First-principles data

orthorhombic V3BO6 (space group Pnma, orthorhombic) by r2SCAN+U → magnetic moment per atom 0.60 μB per atom
orthorhombic PtMgSc (space group Cmcm, orthorhombic) by r2SCAN → shear elastic modulus 41.4 GPa, tensile modulus 110 GPa, Poisson ratio 0.33, calculated density 7.85 g/cm^3, bulk modulus of elasticity 104 GPa, universal elastic anisotropy index 0.44